Simulation summary

GGA-PBEsol gives MoAs (space group I41md) (lattice fixed to that of NbAs) a calculated E_gap of 0.00 eV.